Formula	Symmetry	System	Functional	Remark	Result
Ag2HgGeSe2Te2	Fmm2, orthorhombic	-	HSE06	-	calculated VBM–CBM gap 0.26 eV
In2Ni2BiSb	P-4m2	-	HSEsol	-	density of states within about 0.4 eV of the Fermi energy 0.336 states/eV per atom; highest Gamma-point phonon wavenumber of the calculated cell 185.1 cm-1; mixing energy relative to InNiSb and InNiBi in the F-43m structure 3.415 meV/atom
B3N2Sb	P-4m2, tetragonal	-	r2SCAN	-	density of states within about 0.4 eV of the Fermi energy 0.185 states/eV per atom
B5P3BiSb	R3m	-	HSE06	doubtful: it includes the strain energy of another functional's geometry	ΔH_f 0.14 eV/atom
RbAgH2I4	I222, orthorhombic	-	PBEsol	-	Voigt–Reuss–Hill shear modulus 5.12 GPa; Young's modulus E in the Hill approximation 13.23 GPa; ν_VRH 0.292; isotropic aggregate V_P 1.986 km/s; transverse sound velocity v_t of the polycrystalline aggregate 1.076 km/s
SrAgPd2Ga	I-4m2, tetragonal	-	r2SCAN	-	crystallographic density D_x 7.555 g cm⁻³; average nearest-neighbor distance ⟨d_NN⟩ 2.768 Å; unit-cell parameter a 4.315 Å; cell length c 11.29 Å; average distance from the Ag site to its 4 nearest neighbors 2.629 Å
CsPSSe2	Immm, orthorhombic	[100] axis strained uniaxially by +1.6%	PBEsol	-	lowest ω_opt(Γ) (< 0 if imaginary) 27.55 cm-1
NaGeSb	R3m	-	LDA	-	Voigt–Reuss–Hill shear modulus 17.51 GPa; Young's modulus E in the Hill approximation 44.53 GPa; elastic constant C11 72.73 GPa; elastic constant C12 19.75 GPa; elastic constant C13 20.43 GPa; elastic constant C33 38.66 GPa